First-principles data

## Li2OsO5 (C2)
r²SCAN+rVV10 results
formation energy per atom: -1.45 eV atom⁻¹

## lithium metaplumbate (C2/c)
r²SCAN+rVV10 results
formation energy per atom: -1.63 eV atom⁻¹

## BaNb2O6 (Pbam)
r²SCAN+rVV10 results
formation energy per atom: -3.17 eV atom⁻¹

## PbSbF5 (Pbcm)
DFT (r2SCAN) results
formation energy per atom: -2.54 eV atom⁻¹

## Y2RuAl (Fm-3m)
DFT (r2SCAN) results
formation energy per atom: -0.37 eV atom⁻¹

## CaY2Pd3 (P-1)
DFT (r2SCAN) results
formation energy per atom: -0.79 eV atom⁻¹

## ZrPtAu (I4mm)
DFT (r2SCAN) results
formation energy per atom: -0.96 eV atom⁻¹

## La2BiI2 (P-3m1)
rev-vdW-DF2 results
formation energy per atom: -1.32 eV atom⁻¹